DFT results

We ran PET-OMat-S (machine-learned potential) on rhombohedral ordered Sc0.5Al0.5N (space group R-3m) (12% unlike-species pairs, R-3m ordering) and found that its energy relative to the R-3m order with 25% unlike pairs is -0.332 meV/atom.